First-principles data

Calculations on the band of the rock of CH3 bonded to N (the 2nd highest in wavenumber of 3 such; one mode per cell) at the reacting site before the step NMe2* → NMe* + CH3* (earlier: NMe2 is adsorbed alone) on bare ruthenium (0001) substrate (supercell cross-section 1.0 nm²) with rev-vdW-DF2 (remark: not checked against measurements) yield a per-cell infrared absorption intensity for light polarized normal to the surface of 0.0 km/mol. With r2SCAN+rVV10, we obtain for wurtzite AlN alloyed with Ca and Zr at 16.7% and 16.7% of the cation sites, respectively ((0001)-oriented film at +1% epitaxial strain, biaxial, one Al32Ca8Zr8N48 special quasirandom structure, uniform switching through the hexagonal layered (h-BN-type) phase) (remark: not checked against measurements) a ΔEsw (switching barrier) of 250.2 meV per formula unit, a ΔE between final and initial polarization states, E_final − E_initial, with dopants kept on their original sites of -17.2 meV per formula unit and a half of the polarisation reversal 2P_s along the c-axis of 105.3 μC/cm2. Calculations on an ordered monolayer of the sulfonic acid C10H5F17O3S (R-SO3H → RSO3* + ½ H2, R = 1H,1H,2H,2H-perfluorodecyl) on bare RuAl(110) (2.28 molecules per nm², 2 per cell) with optB88-vdW on rev-vdW-DF2 geometries (remark: not checked against measurements; r2SCAN+rVV10's magnetism here may be an artefact) yield an energy change per molecule on reaction of the gas with the uncoated surface (negative if energy is released) of -2.76 eV. With DD-r2SCAN, we obtain for Mo on Al's site in wurtzite AlN (space group P63mc) (net spin 0 μB at charge +3 and 1 μB at charge +2) (remark: such barriers missed their lab check, and real ones can be far lower) a classical hole capture barrier at charge +2 from the configuration coordinate diagram of 0.09 eV and a Marcus-theory energy barrier to hole capture, initial charge +2 of 0.09 eV. Calculations on a C atom (in C4H10AlO; bonded to H, O and 2 C) of the adsorbed product of the step O-H* + AlMe2(OiPr) → O-AlMe(OiPr)* + CH4 on a-SiO2 functionalized with OH at 4.1 groups/nm² (adsorbed at an areal density of 0.69/nm²) with r2SCAN ΔSCF on r2SCAN+rVV10 geometries (remark: not checked against measurements; one small patch, and a learned potential made the glass; the surface is metastable, as it has a lower form; the product may have lower forms) yield a C 1s binding energy shift relative to C bonded to H, O and 2 C in gas-phase AlMe2(OiPr) of 0.03 eV, an initial-state part of the C 1s shift (relative to C bonded to H, O and 2 C in gaseous AlMe2(OiPr)) of 0.60 eV and a C 1s CLS, final-state (screening) term, relative to C bonded to H, O and 2 C in gaseous AlMe2(OiPr) of -0.57 eV. With r2SCAN ΔSCF on HSE06 geometries, we obtain for a Si atom (bonded to 3 O at 1.60 to 1.64 Å and 1 N at 1.85 Å; bonded to the added N; 1.3 Å into the amorphous SiO2 from the interface) at an O vacancy with added N (charge +3; 0.6 Å into the amorphous SiO2 from the interface) in a stack of monoclinic HfO2(001) film on an amorphous SiO2 substrate (remark: atoms' shifts narrowly missed their lab check; one small model of the interface; includes a wider rearrangement of the stack; atoms move off their sites; the atoms were relaxed in a higher electronic state; a final state kept from drawing electrons into an empty level; the frozen core made Si's shifts 12% too large in test molecules) a Si 2p core-level shift (CLS) referenced to the same atom in the defect-free cell of 1.13 eV. Calculations on the aqueous cleavage of the Ge-Ge bond of Ge(GeH3)(OH)2-GeH3 (a cluster model of germanium) by HF2⁻ (2 further explicit waters, etchant at 1 mol/L, direct path with no adduct) with ωB97M-V/SMD//B3LYP-D4 (remark: this method missed its lab check) yield an electronic energy change on forming the reactant complex from the isolated reactants of -38.6 kJ mol⁻¹, an electronic energy of the first transition state relative to the separated reactants (Ge-F forms and Ge-Ge breaks) of 56.3 kJ/mol, an electronic energy of the reaction intermediate (bond broken, new group bound to the centre) relative to the isolated reactants of 49.5 kJ mol⁻¹, an electronic energy of TS2 (3 H transfers) relative to the separated reactants of 85.2 kJ mol⁻¹ and an electronic energy of the product complex relative to the isolated reactants of -69.0 kJ mol⁻¹. With DFT-HSE06, we obtain for the C_Si–C_i pair in 4H-CSi (4H polytype, charge +1, spin 1/2, on the quasi-cubic site of Si, about Cs symmetry, nucleus: C with 1 C at 1.47 Å and 3 Si at 1.92 to 2.04 Å, 2.41 Å from the atom with the most spin) a smallest-magnitude principal value of the ¹³C hyperfine tensor of 29.7 MHz, an A(¹³C) principal value (second largest in magnitude) of 29.9 MHz, a ¹³C hyperfine tensor eigenvalue with the largest absolute value of 37.5 MHz and a core-polarization contribution to the ¹³C isotropic hyperfine coupling constant of -1.59 MHz. With transition-state theory on r2SCAN+rVV10 with PBEsol's prefactor, we obtain for an isolated Bi adatom at the A step of stepped Ti(0001) (square microfacet) (remark: this method missed its lab check on barriers; the prefactor is assumed, and may be tenfold off) a per-path rate constant for interlayer exchange down the step at 25 °C of 2.8e+08 s⁻¹, a per-path rate constant for interlayer exchange down the step at 100 °C of 1.4e+09 s⁻¹, a per-path rate constant for interlayer exchange down the step at 250 °C of 8.7e+09 s⁻¹ and a per-path rate constant for interlayer exchange down the step at 400 °C of 2.4e+10 s⁻¹. With RPBE on r2SCAN geometries, we obtain for Pd diffusion by exchange with a vacancy in Si2Ta (space group P6_222) (occupying the Ta lattice site, associated with a missing Ta atom) (remark: not checked against measurements; an upper bound; activation energies built on it missed their lab check) a 3D migration barrier of 5.09 eV and a highest saddle-point energy for solute jumps, relative to the most stable solute–vacancy pair of 4.46 eV. Calculations on a C atom (in a molecule with no bond to the surface; bonded to 3 H and C; one of 4 alike) of intact adsorbed SiH3(NiPr2) on bare Rh(111) slab (adsorbed at an areal density of 1.01/nm²) with r2SCAN+rVV10 (remark: at best metastable, as a reacted form is lower) yield a shortest C–H bond length of 1.09 Å, a C-H bond length (max) of 1.10 Å, an internuclear distance of the carbon-carbon bond of 1.52 Å and a z coordinate relative to the highest non-hydrogen atom of the slab without adsorbate of 3.3 Å. Calculations on gaseous MgCpCl (name: chloro(cyclopentadienyl)magnesium) with binary-encounter-Bethe (BEB) theory on G0W0 levels//ωB97X-D3(BJ) (remark: this method missed its lab check) yield a maximum total electron ionization cross section σ_max of 17.6 Å². Calculations on Mg diffusion by exchange with a vacancy in AlNTi2 (space group P6_3/mmc) (occupying the Al lattice site, associated with a missing Al atom) with DFT-r2SCAN yield a magnetic moment of the magnesium atom in the minimum-energy configuration of 0 μB, a relaxation volume in the lowest-energy state of 5.1 Å^3, a shortest Mg-Ti distance in the lowest-energy state of 2.86 Å and a shortest Mg-Al distance in the lowest-energy state of 2.97 Å. With DFT-r2SCAN, we obtain for an O atom (bonded to 3 In and 1 Zn; 3.28 Å from the defect) at an O vacancy holding one H (charge +1; as H on metal; the missing O was bonded to 2 In and 2 Zn; nearest metals Zn at 1.8 Å, In at 2.2 Å, In at 2.2 Å, Zn at 2.9 Å and Zn at 3.5 Å) in a-InGaZnO (In:Ga:Zn = 5:1:3) (remark: not checked against measurements; a learned potential made the glass; without the cell's charged background, about 0.2 eV higher per unit of positive charge; with the core hole its sign may differ) an initial-state O 1s core-level shift (CLS) from the mean O binding energy in the defect-free film of 0.36 eV and an initial-state O 1s core-level shift (CLS) from the same atom's binding energy in the pristine structure of 0.06 eV. Calculations on wurtzite GaN alloyed with Li and Ta at 4.17% and 4.17% of the cation sites, respectively (stress-free, Ga44Li2Ta2N48 SQS supercell, one configuration, monodomain) with r2SCAN+rVV10 (remark: not checked against measurements) yield a stress-form piezoelectric constant (e33) of 0.87 C m⁻², a stress-form piezoelectric constant (e31) of -0.42 C m⁻², a stress-form piezoelectric constant (e15) of -0.28 C m⁻² and an e31,eff of a substrate-clamped thin film of -0.66 C m⁻². With r2SCAN+rVV10, we obtain for a single Co adatom on bare rutile TiO2(110) (remark: the adatom is metastable, as it's lower once it enters or rearranges the surface; may depend on the cell and k-mesh; depends on the slab's thickness) a d_min(adatom–O) at the lowest-energy adsorption site of 1.87 Å, a perpendicular height over the clean surface's highest atom, in the most favorable site of 0.79 Å, a Bader charge at the preferred adsorption site of 0.97 e and an adatom local spin magnetic moment, magnitude, by Hirshfeld analysis at the energetically most favourable site of 2.01 μB. With r2SCAN+rVV10//rev-vdW-DF2, we obtain for the reaction Al(N(CH3)2)2* + CuI* → Al(N(CH3)2)2I* + Cu* on Al/Cu-terminated θ-CuAl2(101) (remark: this method puts whole depositions too far uphill) a surface reaction energy ΔE, each adsorbate in its own cell of -0.28 eV. Calculations on a Ga atom (bonded to 4 O; 3.14 Å from the defect) at interstitial H (charge -1; as H on metal; nearest metals Ga at 1.6 Å, Zn at 1.7 Å, Zn at 2.8 Å, Ga at 3.1 Å and Zn at 3.4 Å) in amorphous gallium-zinc oxide (1:2 Ga:Zn) with LAK on r2SCAN geometries (remark: such values missed their lab check; a learned potential made the glass; usually not the lowest form at this charge; includes a lasting rearrangement of the glass) yield a ⁷¹Ga NMR quadrupolar coupling parameter C_Q of 19.5 MHz. With DD-PBE0 on HSE06 geometries, we obtain for substitutional vanadium on the Ge site in rutile GeO2 (space group P4_2/mnm) (charge -1, spin 1, about D2h symmetry, nucleus: O with 2 Ge at 1.84 Å and 1 V at 1.97 Å, 1.97 Å from the atom with the most spin, mean of 2 alike) an isotropic hyperfine parameter a for ¹⁷O of 4.52 MHz, a uniaxial hyperfine constant b of the oxygen-17 nucleus (A∥ = a + 2b) of 0.79 MHz, a ¹⁷O nuclear quadrupole coupling e²Qq/h of 6.26 MHz and a ∫(ρ↑ − ρ↓) dV over the atom's Voronoi cell of 0.005 electrons. Calculations on the point defect Mn_i in ordered In0.75Al0.25As (space group P-43m) (ordered alloy, under the most favorable growth conditions for the defect, Δμ_Mn = -0.33 eV relative to the elemental phase) with r2SCAN+rVV10 with HSE06 band edges (remark: a lower state may be missing; not checked against measurements) yield a formation energy E_f of the defect with charge +2 for a Fermi level at the top of the valence band of -0.27 eV and a defect formation energy at mid-gap of 0.76 eV. With r2SCAN on HSE06 geometries, we obtain for a vacancy of O next to a vacancy of O in hexagonal La2O3 (space group P-3m1) (charge +1, spin 1/2, on the O site with 6 La at a mean 2.73 Å and the O site with 4 La at a mean 2.39 Å, about Cs symmetry, nucleus: La with 6 O at 2.33 to 2.74 Å, 6.94 Å from the atom with the most spin) (remark: hardly checked against measurements for such a metal; the orbital term is left out, and may be large; the isotropic part lacks core polarization) a ¹³⁹La Fermi contact hyperfine coupling of 128 MHz and a lanthanum-139 axial hyperfine parameter b (with A∥ = a + 2b) of 18.1 MHz. With r2SCAN on r2SCAN+rVV10 geometries, we obtain for the reaction Zn-O + H2 → Zn-H + H-O of one molecule with one Zn-O bond in amorphous-phase Zn2SiO4 (reacting bond 2.01 Å, picked for a low product, attacked Zn CN(O) = 5, leaving O CN = 1 Si + 2 Zn, angles to the bond 95°/140°) (remark: not checked against measurements; a learned potential made the glass; the search is unsure in glasses with a metal) an E(pre-reaction complex) − E(empty glass) − E(free molecule) of 0.00 eV. Calculations on the ligand transfer F* + Zn(CH3)2 → CH3* + ZnF(CH3), which hands CH3 to a top La atom (originally bonded to 9 F) on LaF3(0001) facet (1.33 nm^2 surface supercell) with rev-vdW-DF2//r2SCAN+rVV10 (remark: not checked against measurements; the ligand ends on another atom) yield an overall reaction energy, separated reactants to separated products of 1.83 eV and a ΔE_des of the gaseous product of 0.66 eV. With TASK, we obtain for interstitial hydrogen near the interface between Si3N4 and Si(111) (within amorphous Si3N4, 0.6 Å off interface 1, attached to 1 N in charge state q = +1, to 1 Si in charge state q = -1) (remark: one site in one model; shallow levels aren't counted) a ground-state charge state in the p-type limit (EF at the Si VBM) of 1 e and an equilibrium defect charge for the Fermi level at EC of Si of -1 e.